First-principles data

Compound	Space group	Case	Method	Work function [eV]
CaPt4Si2	P4_2/mnm	(100) facet	r²SCAN	3.21
Co3Ga2	P4/mmm	(105) facet	r²SCAN	4.71